Calculated properties

Task: estimate the ωB97M-V/SMD//B3LYP-D4 result for the third TS in the aqueous-phase cleavage of the Zr-O bond of Zr(OH)F2-OZr(OH)3 (a cluster model of ZrO2) by HF accompanied by H3O⁺ (3 further explicit waters, etchant at 1 mol/L, its parts already together, a path on which the metal first binds the new group; at this point: Zr-O breaks).
Answer: Wiberg bond index (WBI) for the Zr-O bond to the departing group 0.09, IAO net charge q(Zr) of the central atom 1.89 e and IAO charge q(O) of the leaving atom -0.80 e